formula, case, method, remark, result
the gas-phase ligand exchange Cu(acac)2 + SiH(CH3)3 → CuH(acac) + Si(CH3)3(OC(CH3)(CHC(CH3)(O))), acac: acetylacetonate, transition-state theory with Eckart tunneling on ωB97M-V//ωB97X-D3(BJ), not checked against measurements, log₁₀ of the second-order rate constant (cm³ molecule⁻¹ s⁻¹) in the infinite-pressure limit at 100 °C -27.9; log₁₀ of the second-order rate constant (cm³ molecule⁻¹ s⁻¹) in the infinite-pressure limit at 200 °C -25.2; log₁₀ of the second-order rate constant (cm³ molecule⁻¹ s⁻¹) in the infinite-pressure limit at 300 °C -23.5; log₁₀ of the second-order rate constant (cm³ molecule⁻¹ s⁻¹) in the infinite-pressure limit at 400 °C -22.3
the gas-phase ligand exchange Cu(dmap)2 + Al(CH3)2Cl → Cu(dmap)Cl + Al(dmap)(CH3)2, dmap: 1-dimethylamino-2-propoxide, transition-state theory with Eckart tunneling on r2SCAN-D4//ωB97X-D3(BJ), "not checked against measurements; in ωB97M-V at 300 °C it's limited by collisions, so only an upper bound; overstated, as the saddle lies below the reactants; the pair may be trapped as a complex", log₁₀ of the second-order rate constant (cm³ molecule⁻¹ s⁻¹) in the infinite-pressure limit at 100 °C -9.6; log₁₀ of the second-order rate constant (cm³ molecule⁻¹ s⁻¹) in the infinite-pressure limit at 200 °C -9.5; log₁₀ of the second-order rate constant (cm³ molecule⁻¹ s⁻¹) in the infinite-pressure limit at 300 °C -9.5; log₁₀ of the second-order rate constant (cm³ molecule⁻¹ s⁻¹) in the infinite-pressure limit at 400 °C -9.9
gas-phase protolysis WH2Cp2 + (CH3)2NNH2 → WH(CH3N(CH3)NH)Cp2 + H2, -, transition-state theory with Eckart tunneling on ωB97M-V//ωB97X-D3(BJ), this method missed its lab check on rates, log₁₀ of the second-order rate constant (cm³ molecule⁻¹ s⁻¹) in the infinite-pressure limit at 100 °C -52.7; log₁₀ of the second-order rate constant (cm³ molecule⁻¹ s⁻¹) in the infinite-pressure limit at 200 °C -44.8; log₁₀ of the second-order rate constant (cm³ molecule⁻¹ s⁻¹) in the infinite-pressure limit at 300 °C -39.6; log₁₀ of the second-order rate constant (cm³ molecule⁻¹ s⁻¹) in the infinite-pressure limit at 400 °C -35.9
the gas-phase insertion W(CH3)6 + SiF2 → W(SiF2CH3)(CH3)5, -, transition-state theory with Eckart tunneling on PW6B95-D3(BJ)//ωB97X-D3(BJ) (ωB97X-V for some structures), "the same calculation in ωB97M-V missed its lab check on rates; overstated, as the saddle lies below the reactants; may be far slower at low pressure", log₁₀ of the second-order rate constant (cm³ molecule⁻¹ s⁻¹) in the infinite-pressure limit at 100 °C -14.5; log₁₀ of the second-order rate constant (cm³ molecule⁻¹ s⁻¹) in the infinite-pressure limit at 200 °C -14.6; log₁₀ of the second-order rate constant (cm³ molecule⁻¹ s⁻¹) in the infinite-pressure limit at 300 °C -14.6; log₁₀ of the second-order rate constant (cm³ molecule⁻¹ s⁻¹) in the infinite-pressure limit at 400 °C -14.6
reaction Si(CH₃)₃(N(CH₃)₂) + CH₃CH₂OH → Si(CH₃)₃(OCH₂CH₃) + HN(CH₃)₂ in the gas phase, -, transition-state theory with Eckart tunneling on PBE0-D3(BJ)//ωB97X-D3(BJ), the same calculation in ωB97M-V missed its lab check on rates, log₁₀ of the second-order rate constant (cm³ molecule⁻¹ s⁻¹) in the infinite-pressure limit at 100 °C -26.2; log₁₀ of the second-order rate constant (cm³ molecule⁻¹ s⁻¹) in the infinite-pressure limit at 200 °C -24.0; log₁₀ of the second-order rate constant (cm³ molecule⁻¹ s⁻¹) in the infinite-pressure limit at 300 °C -22.6; log₁₀ of the second-order rate constant (cm³ molecule⁻¹ s⁻¹) in the infinite-pressure limit at 400 °C -21.5
the gas-phase oxidative addition Cu(hfac) + CH3CH2I → Cu(C2H5)(hfac)I, hfac: hexafluoroacetylacetonate, transition-state theory with Eckart tunneling on PW6B95-D3(BJ)//ωB97X-D3(BJ), "the same calculation in ωB97M-V missed its lab check on rates; overstated, as the saddle lies below the reactants; may be far slower at low pressure; backside and radical paths weren't searched", log₁₀ of the second-order rate constant (cm³ molecule⁻¹ s⁻¹) in the infinite-pressure limit at 100 °C -9.9; log₁₀ of the second-order rate constant (cm³ molecule⁻¹ s⁻¹) in the infinite-pressure limit at 200 °C -10.7; log₁₀ of the second-order rate constant (cm³ molecule⁻¹ s⁻¹) in the infinite-pressure limit at 300 °C -11.5; log₁₀ of the second-order rate constant (cm³ molecule⁻¹ s⁻¹) in the infinite-pressure limit at 400 °C -12.0
gas-phase reaction SiH₂I₂ + (CH₃)₂NNH₂ → SiH₂INHN(CH₃)₂ + HI, -, transition-state theory with Eckart tunneling on ωB97M-V//ωB97X-D3(BJ), this method missed its lab check on rates, log₁₀ of the second-order rate constant (cm³ molecule⁻¹ s⁻¹) in the infinite-pressure limit at 100 °C -16.6; log₁₀ of the second-order rate constant (cm³ molecule⁻¹ s⁻¹) in the infinite-pressure limit at 200 °C -16.3; log₁₀ of the second-order rate constant (cm³ molecule⁻¹ s⁻¹) in the infinite-pressure limit at 300 °C -16.1; log₁₀ of the second-order rate constant (cm³ molecule⁻¹ s⁻¹) in the infinite-pressure limit at 400 °C -15.9
the gas-phase abstraction RuCl4 + CH3 → RuCl3 + CH3Cl, -, transition-state theory with Eckart tunneling on r2SCAN-D4//ωB97X-D3(BJ), "not checked against measurements; a ground state's spin is unsure; needs a change of spin, so may be far slower; another path, which needs no crossing of spins, may set the rate; overstated, as the saddle lies below the reactants", log₁₀(k∞/cm³ molecule⁻¹ s⁻¹) at 100 °C for the quartet pathway -9.2; log₁₀(k∞/cm³ molecule⁻¹ s⁻¹) at 200 °C for the quartet pathway -9.2; log₁₀(k∞/cm³ molecule⁻¹ s⁻¹) at 300 °C for the quartet pathway -9.2; log₁₀(k∞/cm³ molecule⁻¹ s⁻¹) at 400 °C for the quartet pathway -9.2
gas-phase reaction SiCl₃I + HI → SiCl₂I₂ + HCl, -, transition-state theory with Eckart tunneling on PW6B95-D3(BJ)//ωB97X-D3(BJ), the same calculation in ωB97M-V missed its lab check on rates, log₁₀ of the second-order rate constant (cm³ molecule⁻¹ s⁻¹) in the infinite-pressure limit at 100 °C -36.7; log₁₀ of the second-order rate constant (cm³ molecule⁻¹ s⁻¹) in the infinite-pressure limit at 200 °C -31.7; log₁₀ of the second-order rate constant (cm³ molecule⁻¹ s⁻¹) in the infinite-pressure limit at 300 °C -28.4; log₁₀ of the second-order rate constant (cm³ molecule⁻¹ s⁻¹) in the infinite-pressure limit at 400 °C -26.1
vapor-phase ligand metathesis of PtF₆ with BCl₃ giving PtClF₅ and BCl₂F, -, transition-state theory with Eckart tunneling on PW6B95-D3(BJ)//ωB97X-D3(BJ), "not checked against measurements; in ωB97M-V at 300 °C it's limited by collisions, so only an upper bound; overstated, as the saddle lies below the reactants; strong spin-orbit coupling is left out", log₁₀ of the second-order rate constant (cm³ molecule⁻¹ s⁻¹) in the infinite-pressure limit at 100 °C -9.6; log₁₀ of the second-order rate constant (cm³ molecule⁻¹ s⁻¹) in the infinite-pressure limit at 200 °C -9.6; log₁₀ of the second-order rate constant (cm³ molecule⁻¹ s⁻¹) in the infinite-pressure limit at 300 °C -9.5; log₁₀ of the second-order rate constant (cm³ molecule⁻¹ s⁻¹) in the infinite-pressure limit at 400 °C -9.5
the gas-phase protolysis W(OH)3Cl3 + H2O → W(OH)4Cl2 + HCl, -, transition-state theory with Eckart tunneling on CCSD(T)//ωB97X-D3(BJ), "the same calculation in ωB97M-V missed its lab check on rates; a lower saddle may exist; its basis overbinds saddles with such heavy atoms, so the barrier is probably too low", log₁₀ of the second-order rate constant (cm³ molecule⁻¹ s⁻¹) in the infinite-pressure limit at 100 °C -22.1; log₁₀ of the second-order rate constant (cm³ molecule⁻¹ s⁻¹) in the infinite-pressure limit at 200 °C -20.5; log₁₀ of the second-order rate constant (cm³ molecule⁻¹ s⁻¹) in the infinite-pressure limit at 300 °C -19.4; log₁₀ of the second-order rate constant (cm³ molecule⁻¹ s⁻¹) in the infinite-pressure limit at 400 °C -18.6
gas-phase abstraction ScCp2Cl + SiH3 → ScCp2 + SiH3Cl, -, transition-state theory with Eckart tunneling on PW6B95-D3(BJ)//ωB97X-D3(BJ), "not checked against measurements; overstated, as the saddle lies below the reactants", log₁₀ of the second-order rate constant (cm³ molecule⁻¹ s⁻¹) in the infinite-pressure limit at 100 °C -13.6; log₁₀ of the second-order rate constant (cm³ molecule⁻¹ s⁻¹) in the infinite-pressure limit at 200 °C -12.7; log₁₀ of the second-order rate constant (cm³ molecule⁻¹ s⁻¹) in the infinite-pressure limit at 300 °C -12.3; log₁₀ of the second-order rate constant (cm³ molecule⁻¹ s⁻¹) in the infinite-pressure limit at 400 °C -12.4
gas-phase reaction Nb(CH₃)₃Cl₂ + HCOOH → Nb(HCOO)(CH₃)₃Cl + HCl, -, transition-state theory with Eckart tunneling on PBE0-D3(BJ)//ωB97X-D3(BJ), the same calculation in ωB97M-V missed its lab check on rates, log₁₀ of the second-order rate constant (cm³ molecule⁻¹ s⁻¹) in the infinite-pressure limit at 100 °C -16.3; log₁₀ of the second-order rate constant (cm³ molecule⁻¹ s⁻¹) in the infinite-pressure limit at 200 °C -16.0; log₁₀ of the second-order rate constant (cm³ molecule⁻¹ s⁻¹) in the infinite-pressure limit at 300 °C -15.8; log₁₀ of the second-order rate constant (cm³ molecule⁻¹ s⁻¹) in the infinite-pressure limit at 400 °C -15.5
gas-phase abstraction Rh(EtCp)(cod) + CH3 → Rh(cyclo[C(CHCH3)CHCHCHCH])(cod) + CH4, "cod: 1,5-cyclooctadiene", transition-state theory with Eckart tunneling on ωB97M-V//ωB97X-D3(BJ), not checked against measurements, log₁₀ of the second-order rate constant (cm³ molecule⁻¹ s⁻¹) in the infinite-pressure limit at 100 °C -18.4; log₁₀ of the second-order rate constant (cm³ molecule⁻¹ s⁻¹) in the infinite-pressure limit at 200 °C -17.5; log₁₀ of the second-order rate constant (cm³ molecule⁻¹ s⁻¹) in the infinite-pressure limit at 300 °C -16.8; log₁₀ of the second-order rate constant (cm³ molecule⁻¹ s⁻¹) in the infinite-pressure limit at 400 °C -16.2
gas-phase protolysis Rh(EtCp)(chd) + PH3 → Rh(PH2)(chd) + EtCpH, "EtCpH: 1-ethylcyclopentadiene, chd: 1,3-cyclohexadiene", transition-state theory with Eckart tunneling on PW6B95-D3(BJ)//ωB97X-D3(BJ), the same calculation in ωB97M-V missed its lab check on rates, log₁₀ of the second-order rate constant (cm³ molecule⁻¹ s⁻¹) in the infinite-pressure limit at 100 °C -31.1; log₁₀ of the second-order rate constant (cm³ molecule⁻¹ s⁻¹) in the infinite-pressure limit at 200 °C -27.3; log₁₀ of the second-order rate constant (cm³ molecule⁻¹ s⁻¹) in the infinite-pressure limit at 300 °C -24.9; log₁₀ of the second-order rate constant (cm³ molecule⁻¹ s⁻¹) in the infinite-pressure limit at 400 °C -23.2
gas-phase silylation MoH2(EtCp)2 + SiH4 → MoH(EtCp)2(SiH3) + H2, -, transition-state theory with Eckart tunneling on r2SCAN-D4//ωB97X-D3(BJ), not checked against measurements, log₁₀ of the second-order rate constant (cm³ molecule⁻¹ s⁻¹) in the infinite-pressure limit at 100 °C -39.6; log₁₀ of the second-order rate constant (cm³ molecule⁻¹ s⁻¹) in the infinite-pressure limit at 200 °C -34.3; log₁₀ of the second-order rate constant (cm³ molecule⁻¹ s⁻¹) in the infinite-pressure limit at 300 °C -30.7; log₁₀ of the second-order rate constant (cm³ molecule⁻¹ s⁻¹) in the infinite-pressure limit at 400 °C -28.2
the gas-phase abstraction InCl3 + GeH3 → InCl2 + GeH3Cl, -, transition-state theory with Eckart tunneling on PW6B95-D3(BJ)//ωB97X-D3(BJ), "overstated, as the saddle lies below the reactants", log₁₀ of the second-order rate constant (cm³ molecule⁻¹ s⁻¹) in the infinite-pressure limit at 100 °C -11.1; log₁₀ of the second-order rate constant (cm³ molecule⁻¹ s⁻¹) in the infinite-pressure limit at 200 °C -11.5; log₁₀ of the second-order rate constant (cm³ molecule⁻¹ s⁻¹) in the infinite-pressure limit at 300 °C -11.8; log₁₀ of the second-order rate constant (cm³ molecule⁻¹ s⁻¹) in the infinite-pressure limit at 400 °C -12.0
gas-phase protolysis Ru(CH3)Cp(CO)2 + N2H4 → Ru(NH2NH)(CH3)(CO)2 + CpH, -, transition-state theory with Eckart tunneling on ωB97M-V//ωB97X-D3(BJ), this method missed its lab check on rates, log₁₀ of the second-order rate constant (cm³ molecule⁻¹ s⁻¹) in the infinite-pressure limit at 100 °C -30.6; log₁₀ of the second-order rate constant (cm³ molecule⁻¹ s⁻¹) in the infinite-pressure limit at 200 °C -27.3; log₁₀ of the second-order rate constant (cm³ molecule⁻¹ s⁻¹) in the infinite-pressure limit at 300 °C -25.1; log₁₀ of the second-order rate constant (cm³ molecule⁻¹ s⁻¹) in the infinite-pressure limit at 400 °C -23.6
the gas-phase protolysis Ga(C2H5)(OH)2 + H2O → Ga(OH)3 + C2H6, -, transition-state theory with Eckart tunneling on PBE0-D3(BJ)//ωB97X-D3(BJ), the same calculation in ωB97M-V missed its lab check on rates, log₁₀ of the second-order rate constant (cm³ molecule⁻¹ s⁻¹) in the infinite-pressure limit at 100 °C -21.9; log₁₀ of the second-order rate constant (cm³ molecule⁻¹ s⁻¹) in the infinite-pressure limit at 200 °C -20.2; log₁₀ of the second-order rate constant (cm³ molecule⁻¹ s⁻¹) in the infinite-pressure limit at 300 °C -19.0; log₁₀ of the second-order rate constant (cm³ molecule⁻¹ s⁻¹) in the infinite-pressure limit at 400 °C -18.1
formation of V(OH)Cl₃I from VOCl₃ and HI via gas-phase addition, -, transition-state theory with Eckart tunneling on ωB97M-V//ωB97X-D3(BJ), not checked against measurements; may be far slower at low pressure, log₁₀ of the second-order rate constant (cm³ molecule⁻¹ s⁻¹) in the infinite-pressure limit at 100 °C -29.8; log₁₀ of the second-order rate constant (cm³ molecule⁻¹ s⁻¹) in the infinite-pressure limit at 200 °C -26.3; log₁₀ of the second-order rate constant (cm³ molecule⁻¹ s⁻¹) in the infinite-pressure limit at 300 °C -24.0; log₁₀ of the second-order rate constant (cm³ molecule⁻¹ s⁻¹) in the infinite-pressure limit at 400 °C -22.4
the gas-phase ligand exchange RhF6 + SiCl4 → RhClF5 + SiCl3F, -, transition-state theory with Eckart tunneling on r2SCAN-D4//ωB97X-D3(BJ), "not checked against measurements; in ωB97M-V at 300 °C it's limited by collisions, so only an upper bound; overstated, as the saddle lies below the reactants; a second search found a slower path, over a saddle", log₁₀ of the second-order rate constant (cm³ molecule⁻¹ s⁻¹) in the infinite-pressure limit at 100 °C -17.4; log₁₀ of the second-order rate constant (cm³ molecule⁻¹ s⁻¹) in the infinite-pressure limit at 200 °C -16.6; log₁₀ of the second-order rate constant (cm³ molecule⁻¹ s⁻¹) in the infinite-pressure limit at 300 °C -16.1; log₁₀ of the second-order rate constant (cm³ molecule⁻¹ s⁻¹) in the infinite-pressure limit at 400 °C -15.7
reaction of HfCl₄ with Si₂Cl₆ to form Hf(SiCl₃)Cl₃ and SiCl₄ in the gas phase, -, transition-state theory with Eckart tunneling on PBE0-D3(BJ)//ωB97X-D3(BJ), not checked against measurements, log₁₀ of the second-order rate constant (cm³ molecule⁻¹ s⁻¹) in the infinite-pressure limit at 100 °C -40.4; log₁₀ of the second-order rate constant (cm³ molecule⁻¹ s⁻¹) in the infinite-pressure limit at 200 °C -35.1; log₁₀ of the second-order rate constant (cm³ molecule⁻¹ s⁻¹) in the infinite-pressure limit at 300 °C -31.6; log₁₀ of the second-order rate constant (cm³ molecule⁻¹ s⁻¹) in the infinite-pressure limit at 400 °C -29.1
gas-phase reaction Al(CH₃)₂Cl + CH₃SH → Al(CH₃S)(CH₃)Cl + CH₄, -, transition-state theory with Eckart tunneling on PW6B95-D3(BJ)//ωB97X-D3(BJ), the same calculation in ωB97M-V missed its lab check on rates, log₁₀ of the second-order rate constant (cm³ molecule⁻¹ s⁻¹) in the infinite-pressure limit at 100 °C -16.9; log₁₀ of the second-order rate constant (cm³ molecule⁻¹ s⁻¹) in the infinite-pressure limit at 200 °C -16.4; log₁₀ of the second-order rate constant (cm³ molecule⁻¹ s⁻¹) in the infinite-pressure limit at 300 °C -16.1; log₁₀ of the second-order rate constant (cm³ molecule⁻¹ s⁻¹) in the infinite-pressure limit at 400 °C -15.8
gas-phase reaction RuCp2 + Si(NH2)(OSiH3)3 → Ru(NH2)Cp + Si(OSiH3)3(cyclo[CHCHCHCHCH]), second reactant: a molecular model of an amino group on oxide; surface modeled: silicon oxynitride, transition-state theory with Eckart tunneling on PW6B95-D3(BJ)//ωB97X-D3(BJ), "not checked against measurements; another of the model's groups binds in the highest saddle, which may lie too low", log₁₀ of the second-order rate constant (cm³ molecule⁻¹ s⁻¹) in the infinite-pressure limit at 100 °C -55.5; log₁₀ of the second-order rate constant (cm³ molecule⁻¹ s⁻¹) in the infinite-pressure limit at 200 °C -46.6; log₁₀ of the second-order rate constant (cm³ molecule⁻¹ s⁻¹) in the infinite-pressure limit at 300 °C -41.5; log₁₀ of the second-order rate constant (cm³ molecule⁻¹ s⁻¹) in the infinite-pressure limit at 400 °C -37.8
gas-phase abstraction W((CH3)3CN)2(N(CH3)2)2 + OH → W(CH3C(CH2)(CH3)N)((CH3)3CN)(N(CH3)2)2 + H2O, -, transition-state theory with Eckart tunneling on ωB97M-V//ωB97X-D3(BJ), "not checked against measurements; overstated, as the saddle lies below the reactants", log₁₀ of the second-order rate constant (cm³ molecule⁻¹ s⁻¹) in the infinite-pressure limit at 100 °C -12.3; log₁₀ of the second-order rate constant (cm³ molecule⁻¹ s⁻¹) in the infinite-pressure limit at 200 °C -12.5; log₁₀ of the second-order rate constant (cm³ molecule⁻¹ s⁻¹) in the infinite-pressure limit at 300 °C -12.6; log₁₀ of the second-order rate constant (cm³ molecule⁻¹ s⁻¹) in the infinite-pressure limit at 400 °C -12.7
gas-phase reaction GeH₂Cl₂ + H₂ → GeH₃Cl + HCl, -, transition-state theory with Eckart tunneling on PW6B95-D3(BJ)//ωB97X-D3(BJ), the same calculation in ωB97M-V missed its lab check on rates, log₁₀ of the second-order rate constant (cm³ molecule⁻¹ s⁻¹) in the infinite-pressure limit at 100 °C -40.0; log₁₀ of the second-order rate constant (cm³ molecule⁻¹ s⁻¹) in the infinite-pressure limit at 200 °C -34.0; log₁₀ of the second-order rate constant (cm³ molecule⁻¹ s⁻¹) in the infinite-pressure limit at 300 °C -30.1; log₁₀ of the second-order rate constant (cm³ molecule⁻¹ s⁻¹) in the infinite-pressure limit at 400 °C -27.3
gas-phase ligand exchange MoO2(acac)2 + BCl3 → MoO2(acac)Cl + BCl2OC(CH3)(CHC(CH3)(O)), acac: acetylacetonate, transition-state theory with Eckart tunneling on PBE0-D3(BJ)//ωB97X-D3(BJ), "not checked against measurements; part of the path wasn't followed, so the barrier may be higher", log₁₀ of the second-order rate constant (cm³ molecule⁻¹ s⁻¹) in the infinite-pressure limit at 100 °C -19.7; log₁₀ of the second-order rate constant (cm³ molecule⁻¹ s⁻¹) in the infinite-pressure limit at 200 °C -18.8; log₁₀ of the second-order rate constant (cm³ molecule⁻¹ s⁻¹) in the infinite-pressure limit at 300 °C -18.3; log₁₀ of the second-order rate constant (cm³ molecule⁻¹ s⁻¹) in the infinite-pressure limit at 400 °C -17.8
vapor-phase ligand metathesis of Ru(CH₃)₂Cl₂ with Al(CH₃)₃ giving Ru(CH₃)₃Cl and Al(CH₃)₂Cl, -, transition-state theory with Eckart tunneling on ωB97M-V//ωB97X-D3(BJ), "not checked against measurements; in ωB97M-V at 300 °C it's limited by collisions, so only an upper bound; needs a change of spin, so may be far slower; overstated, as the saddle lies below the reactants", log10 of the triplet-channel high-pressure limiting rate coefficient in cm³ molecule⁻¹ s⁻¹ at 100 °C -9.5; log10 of the triplet-channel high-pressure limiting rate coefficient in cm³ molecule⁻¹ s⁻¹ at 200 °C -9.5; log10 of the triplet-channel high-pressure limiting rate coefficient in cm³ molecule⁻¹ s⁻¹ at 300 °C -9.5; log10 of the triplet-channel high-pressure limiting rate coefficient in cm³ molecule⁻¹ s⁻¹ at 400 °C -9.7
gas-phase protolysis Ti(N(CH3)2)3Cp + N2H4 → Ti(N(CH3)2)2(NH2NH)Cp + HN(CH3)2, -, transition-state theory with Eckart tunneling on PBE0-D3(BJ)//ωB97X-D3(BJ), the same calculation in ωB97M-V missed its lab check on rates, log₁₀ of the second-order rate constant (cm³ molecule⁻¹ s⁻¹) in the infinite-pressure limit at 100 °C -25.9; log₁₀ of the second-order rate constant (cm³ molecule⁻¹ s⁻¹) in the infinite-pressure limit at 200 °C -24.0; log₁₀ of the second-order rate constant (cm³ molecule⁻¹ s⁻¹) in the infinite-pressure limit at 300 °C -22.6; log₁₀ of the second-order rate constant (cm³ molecule⁻¹ s⁻¹) in the infinite-pressure limit at 400 °C -21.6
homogeneous gas reaction in which RhCl₃ oxidatively adds CH₃CH₂I to afford Rh(C₂H₅)Cl₃I, -, transition-state theory with Eckart tunneling on PW6B95-D3(BJ)//ωB97X-D3(BJ), "the same calculation in ωB97M-V missed its lab check on rates; a ground state's spin is unsure; needs a change of spin, so may be far slower; another path, which needs no crossing of spins, may set the rate; may be far slower at low pressure; backside and radical paths weren't searched", log10 of the triplet-channel high-pressure limiting rate coefficient in cm³ molecule⁻¹ s⁻¹ at 100 °C -16.6; log10 of the triplet-channel high-pressure limiting rate coefficient in cm³ molecule⁻¹ s⁻¹ at 200 °C -16.1; log10 of the triplet-channel high-pressure limiting rate coefficient in cm³ molecule⁻¹ s⁻¹ at 300 °C -15.7; log10 of the triplet-channel high-pressure limiting rate coefficient in cm³ molecule⁻¹ s⁻¹ at 400 °C -15.4
gas-phase reaction MoO₂Br₂ + CH₃C(O)OH → MoO₂(CH₃C(O)O)Br + HBr, -, transition-state theory with Eckart tunneling on r2SCAN-D4//ωB97X-D3(BJ), the same calculation in ωB97M-V missed its lab check on rates, log₁₀ of the second-order rate constant (cm³ molecule⁻¹ s⁻¹) in the infinite-pressure limit at 100 °C -18.9; log₁₀ of the second-order rate constant (cm³ molecule⁻¹ s⁻¹) in the infinite-pressure limit at 200 °C -18.1; log₁₀ of the second-order rate constant (cm³ molecule⁻¹ s⁻¹) in the infinite-pressure limit at 300 °C -17.5; log₁₀ of the second-order rate constant (cm³ molecule⁻¹ s⁻¹) in the infinite-pressure limit at 400 °C -17.1
gas-phase addition MoO₂(acac)2 + CH₃OH → MoO(CH₃O)(acac)2(OH), acac: acetylacetonate, transition-state theory with Eckart tunneling on r2SCAN-D4//ωB97X-D3(BJ), "not checked against measurements; part of the path wasn't followed, so the barrier may be higher; may be far slower at low pressure", log₁₀ of the second-order rate constant (cm³ molecule⁻¹ s⁻¹) in the infinite-pressure limit at 100 °C -24.4; log₁₀ of the second-order rate constant (cm³ molecule⁻¹ s⁻¹) in the infinite-pressure limit at 200 °C -22.5; log₁₀ of the second-order rate constant (cm³ molecule⁻¹ s⁻¹) in the infinite-pressure limit at 300 °C -21.3; log₁₀ of the second-order rate constant (cm³ molecule⁻¹ s⁻¹) in the infinite-pressure limit at 400 °C -20.3